trigonal KCaUBr6 (space group P-31c)
functional: r2SCAN+U
effective mass of electrons in the (001) plane: 6.1 m₀

tetragonal Na2WF6 (space group P42/mnm)
functional: r2SCAN+U
effective mass of electrons in the (001) plane: 21 m₀

β-BaHf(PO4)2
functional: r2SCAN
effective mass of electrons in the (001) plane: 0.66 m₀
electron effective mass along c: 1.4 m₀

β-ditin pyrophosphate
functional: r2SCAN
electron effective mass me* at 17° to [110]: 0.79 m₀
me* at 26° from the (100) plane normal: 0.94 m₀
electron effective mass in a direction tilted 6 degrees from the c axis: 2.6 m₀

tetragonal ordered Cs0.5Na0.5TlBr4 (space group I-4)
functional: r2SCAN+rVV10
effective mass of electrons in the (001) plane: 0.48 m₀
electron effective mass along c: 0.66 m₀

triclinic C16H12BrNO5S (space group P-1)
functional: r2SCAN+rVV10
effective mass of electrons along the crystallographic a axis: 4.2 m₀

orthorhombic AmZrF6 (space group Cmme)
functional: r2SCAN
effective mass of electrons along the crystallographic a axis: 7.8 m₀
electron effective mass me* along the b direction: 15 m₀
electron effective mass along c: 27 m₀

monoclinic Ag8Se2S (space group Cm)
functional: r2SCAN
electron effective mass in a direction tilted 9 degrees from the c axis: 0.34 m₀
electron effective mass me* along the b direction: 0.53 m₀
me* at 9° from the (100) plane normal: 0.83 m₀

monoclinic BiAuO2 (space group P21/m)
functional: r2SCAN
conduction-band effective mass at 9° from the normal to the (001) plane: 0.21 m₀
electron effective mass me* along the b direction: 0.45 m₀
electron effective mass at 9° from the a axis: 0.69 m₀

trigonal RbLiNbCl6 (space group P-31c)
functional: r2SCAN+rVV10
effective mass of electrons in the (001) plane: 13 m₀
electron effective mass along c: 47 m₀

CdZn4Se5 (space group R3m)
functional: r2SCAN
effective mass of electrons in the (001) plane: 0.13 m₀
electron effective mass along c: 0.13 m₀

monoclinic SbBO3 (space group Cc)
functional: r2SCAN+rVV10
electron effective mass in a direction tilted 5 degrees from the c axis: 0.74 m₀
me* at 5° from the (100) plane normal: 1.4 m₀
electron effective mass me* along the b direction: 6.4 m₀

monoclinic KAgBiCl6 (space group C2)
functional: r2SCAN+rVV10
electron effective mass me* along the b direction: 9.5 m₀
electron effective mass me* at 8° to [101]: 12 m₀
electron effective mass me* at 13° to [10−1]: 24 m₀

monoclinic GeBr2 (germanium(II) bromide) (space group P21/c)
functional: r2SCAN+rVV10
electron effective mass along c: 0.45 m₀
electron effective mass me* along the b direction: 0.51 m₀
electron effective mass perpendicular to the bc plane: 1.2 m₀

orthorhombic RbC3O3N7 (space group Pca21)
functional: r2SCAN
electron effective mass along c: 6.8 m₀
effective mass of electrons along the crystallographic a axis: 9.3 m₀

orthorhombic Cs2Co2PdSe4 (space group Fmmm)
functional: r2SCAN+rVV10
effective mass of electrons along the crystallographic a axis: 0.76 m₀
electron effective mass me* along the b direction: 2.3 m₀
electron effective mass along c: 2.3 m₀